Q: What does DFT (r2SCAN) give for a Ga atom (bonded to 4 O; 3.03 Å from the defect) at an O vacancy holding one H (charge -1; as H on metal; the missing O was bonded to 2 In and 1 Ga; nearest metals Ga at 1.8 Å, In at 2.2 Å, Zn at 2.7 Å, Ga at 3.0 Å and In at 3.2 Å) in amorphous InGaZnO<sub>4</sub> with a low mass density of 4.75 g cm⁻³ (remark: such values missed their lab check; a learned potential made the glass; it may ionize in a larger cell; metals trap two of the electrons, and in HSE06 such forms are almost never as stable as charge +1)?
A: The quadrupole coupling C_Q of ⁷¹Ga is 15.3 MHz and the field-gradient asymmetry η is 0.62.

Task: estimate the LAK on r2SCAN geometries result for a Ga atom (bonded to 5 O; to 4 O without the defect; 1.83 Å from the defect) at an O vacancy (charge +2; the missing O was bonded to 3 Ga; nearest metals Ga at 1.8 Å, Ga at 2.2 Å, Ga at 2.4 Å, Ga at 2.4 Å and Ga at 3.2 Å) in amorphous Ga2O3 (remark: such values missed their lab check; a learned potential made the glass; includes a lasting rearrangement of the glass).
Answer: quadrupole coupling C_Q of ⁷¹Ga -6.2 MHz